DFT results

Compound  Case  Method  Remark  Result
regular near-interface Ge-Ge bond in a nitrided-GeO₂/Ge(001) stack  at a depth of 1.1 Å in the Ge from interface 2  TASK  one site in one model; one charge is only metastable; the same calculation in HSE06 missed its lab check  E_t − E_v (+2/0), Ge -0.94 eV
H interstitial close to the Ge(001)/Al₂O₃ interface  2.2 Å into the amorphous Al2O3 from interface 2, the lower (001) face of Ge against Al2O3, bonded to 1 O at charge +1, bonded to 1 O at charge -1  HISS  one site in one model; the H stays a proton, with its electrons on the stack's own atoms; the same calculation in HSE06 missed its lab check  E_t − E_v (+1/-1), Ge 0.80 eV